Simulation summary

At the DFT-PBEsol level, monoclinic HfSnGe2O8 (P2/m, #10) shows a lowest zone-center optical phonon frequency (negative if imaginary) of 101.3 cm-1, an ε∞ (isotropic average) of 4.721, an isotropic average of the lattice thermal conductivity tensor at room temperature of 17.13 W/mK, a lattice thermal conductivity (κxx + κyy + κzz)/3 at room temperature with one isotope per element of 17.40 W/mK and a mean long-wavelength refractive index of 2.173.

According to DFT-PBEsol, trigonal SrAg2Te2 (P-3m1, #164) has an atomic volume of 28.0 A^3/atom.

At the hybrid DFT (HSE06) level, Lu2C3N6 (R32) (+2.25% biaxial strain in the (10-10) plane, other dimensions held) shows a calculated lowest direct band-gap energy E_dir of 4.917 eV.

At the PET-OMAD-S (machine-learned potential) level, RhPdCuAl (F-43m) (+3% biaxial strain in the (111) plane) (remark: without LO-TO splitting) shows a highest-frequency Γ mode without LO–TO splitting of 309 cm-1.